DFT results

WC predicts that CMn2 (C2/m) (udud magnetic order) has a net magnetic moment μ of 0.00 μ_B/atom.
HSE06 predicts that K2Pd2CoS4 (Fmmm) (spins alternating (001) planes) has a maximum site-projected spin moment of 1.055 μB.